DFT results

When Mg5ZnO6 (space group C2/m) is calculated with PBE+D3 (remark: doubtful), the hole mass (harmonic mean over directions) is 2.463 m_e.